1. H_i in a-InGaZnO4 (quench rate 3 K/ps): hybrid DFT (HSE06) (remark: a learned potential made the glass; not checked against measurements) standard deviation over sites of the lowest single-hop barrier for proton transfer to another O, charge +1 0.22 eV
2. interstitial H in amorphous In-Zn oxide (In:Zn = 1:5): DD-PBE0 (remark: a learned potential made the glass; not checked against measurements; only 9 of 24 sites gave a value; a larger cell would probably lower r2SCAN's barrier at most sites) σ of the lowest single-hop energy barrier over sites, metal-bound H → hydroxyl, charge -1 0.21 eV